Calculated properties

BaNiSn3 (I4mm, #107), +1% (001) biaxial strain | HSE06 | lowest optical phonon frequency at Γ (imaginary shown as negative) 74.93 cm⁻¹